{"formula": "cubic cadmium telluride", "case": "Pb_Cd defect, 1 in every 16 substituted", "xc": "CAM-B3LYP", "calculated widest gap near the Fermi level [eV]": 3.710, "calculated gap between filled and empty levels [eV]": 3.710, "lab value": "undoped CdTe (cubic, F-43m): band gap 1.44 eV (direct)"}